We ran DFT-r2SCAN on GaCu₃Ca₄ (#25) and found that its plasma frequency is 3.79 eV, its RMS Fermi velocity is 4.64 ×10⁵ m/s, its ρ0λ product is 17.4 ×10⁻¹⁶ Ω m², its smallest intraband plasma frequency is 2.90 eV, its ħω_p (max) is 4.53 eV and its ρλ along the most favorable axis is 12.9 ×10⁻¹⁶ Ω m².
When Cu₄Sc₃Ge₂Si₂ (#71) is calculated with DFT-r2SCAN, the plasma frequency is 3.15 eV, the RMS Fermi velocity is 5.32 ×10⁵ m/s, the ρ0λ product is 28.7 ×10⁻¹⁶ Ω m², the smallest intraband plasma frequency is 2.40 eV, the ħω_p (max) is 3.85 eV and the ρλ along the most favorable axis is 21.4 ×10⁻¹⁶ Ω m².
When CoAl3 (Pnma) is calculated with DFT-r2SCAN, the plasma frequency is 2.73 eV, the RMS Fermi velocity is 4.07 ×10⁵ m/s, the ρ0λ product is 28.6 ×10⁻¹⁶ Ω m², the smallest intraband plasma frequency is 2.46 eV, the ħω_p (max) is 3.02 eV and the ρλ along the most favorable axis is 24.1 ×10⁻¹⁶ Ω m².
We ran DFT-r2SCAN on CoNi3 (Pmm2) and found that its plasma frequency is 6.63 eV, its RMS Fermi velocity is 3.62 ×10⁵ m/s, its ρ0λ product is 5.97 ×10⁻¹⁶ Ω m², its smallest intraband plasma frequency is 6.29 eV, its ħω_p (max) is 7.16 eV and its ρλ along the most favorable axis is 4.83 ×10⁻¹⁶ Ω m².
We ran DFT-r2SCAN on Sn₂ZnAu₂ (#11) and found that its plasma frequency is 6.65 eV, its RMS Fermi velocity is 9.94 ×10⁵ m/s, its ρ0λ product is 11.7 ×10⁻¹⁶ Ω m², its smallest intraband plasma frequency is 5.91 eV, its ħω_p (max) is 7.15 eV and its ρλ along the most favorable axis is 10.4 ×10⁻¹⁶ Ω m².
We ran DFT-r2SCAN on TiCoB (P-62m) and found that its plasma frequency is 3.65 eV, its RMS Fermi velocity is 4.38 ×10⁵ m/s, its ρ0λ product is 16.7 ×10⁻¹⁶ Ω m², its smallest intraband plasma frequency is 1.08 eV, its ħω_p (max) is 6.13 eV and its ρλ along the most favorable axis is 6.05 ×10⁻¹⁶ Ω m².
When Pd₉Hf₂Te (#123) is calculated with DFT-r2SCAN, the plasma frequency is 3.17 eV, the RMS Fermi velocity is 3.47 ×10⁵ m/s, the ρ0λ product is 21.0 ×10⁻¹⁶ Ω m², the smallest intraband plasma frequency is 1.95 eV, the ħω_p (max) is 3.63 eV and the ρλ along the most favorable axis is 16.2 ×10⁻¹⁶ Ω m².
We ran DFT-r2SCAN on BiBa₂TeO₆ (#225) and found that its plasma frequency is 3.21 eV, its RMS Fermi velocity is 6.16 ×10⁵ m/s and its ρ0λ product is 30.3 ×10⁻¹⁶ Ω m².
We ran DFT-r2SCAN on Zn₂PtCa₂ (#12) and found that its plasma frequency is 3.55 eV, its RMS Fermi velocity is 4.54 ×10⁵ m/s, its ρ0λ product is 19.9 ×10⁻¹⁶ Ω m², its smallest intraband plasma frequency is 3.02 eV, its ħω_p (max) is 4.22 eV and its ρλ along the most favorable axis is 15.0 ×10⁻¹⁶ Ω m².
When Y₄PBr₆ (#55) is calculated with r²SCAN+rVV10, the plasma frequency is 1.31 eV, the RMS Fermi velocity is 3.68 ×10⁵ m/s, the ρ0λ product is 109 ×10⁻¹⁶ Ω m², the smallest intraband plasma frequency is 0.30 eV, the ħω_p (max) is 2.24 eV and the ρλ along the most favorable axis is 38.2 ×10⁻¹⁶ Ω m².
When CaSc2Pt2 (I4/mmm) is calculated with DFT-r2SCAN, the plasma frequency is 3.42 eV, the RMS Fermi velocity is 3.87 ×10⁵ m/s, the ρ0λ product is 18.1 ×10⁻¹⁶ Ω m², the smallest intraband plasma frequency is 3.20 eV, the ħω_p (max) is 3.81 eV and the ρλ along the most favorable axis is 15.6 ×10⁻¹⁶ Ω m².
When NiAs-type PbPt is calculated with DFT-r2SCAN, the plasma frequency is 6.83 eV, the RMS Fermi velocity is 9.02 ×10⁵ m/s, the ρ0λ product is 10.2 ×10⁻¹⁶ Ω m², the smallest intraband plasma frequency is 5.42 eV, the ħω_p (max) is 7.43 eV and the ρλ along the most favorable axis is 8.68 ×10⁻¹⁶ Ω m².
We ran DFT-r2SCAN on Ga₂RhNiCo₂Mn₂ (#115) and found that its plasma frequency is 4.21 eV, its RMS Fermi velocity is 4.83 ×10⁵ m/s, its ρ0λ product is 14.2 ×10⁻¹⁶ Ω m², its smallest intraband plasma frequency is 4.20 eV, its ħω_p (max) is 4.21 eV and its ρλ along the most favorable axis is 13.9 ×10⁻¹⁶ Ω m².
We ran DFT-r2SCAN on InPt₂Pd₄ (#12) and found that its plasma frequency is 3.81 eV, its RMS Fermi velocity is 3.30 ×10⁵ m/s, its ρ0λ product is 13.2 ×10⁻¹⁶ Ω m², its smallest intraband plasma frequency is 3.62 eV, its ħω_p (max) is 4.00 eV and its ρλ along the most favorable axis is 11.2 ×10⁻¹⁶ Ω m².
When PtRh₃Sr₂ (#166) is calculated with DFT-r2SCAN, the plasma frequency is 4.42 eV, the RMS Fermi velocity is 4.29 ×10⁵ m/s, the ρ0λ product is 12.9 ×10⁻¹⁶ Ω m², the smallest intraband plasma frequency is 4.32 eV, the ħω_p (max) is 4.46 eV and the ρλ along the most favorable axis is 12.7 ×10⁻¹⁶ Ω m².
When InCo₄Ho₇Ge₁₂ (#83) is calculated with DFT-r2SCAN, the plasma frequency is 2.47 eV, the RMS Fermi velocity is 3.22 ×10⁵ m/s, the ρ0λ product is 27.6 ×10⁻¹⁶ Ω m², the smallest intraband plasma frequency is 1.63 eV, the ħω_p (max) is 3.61 eV and the ρλ along the most favorable axis is 13.6 ×10⁻¹⁶ Ω m².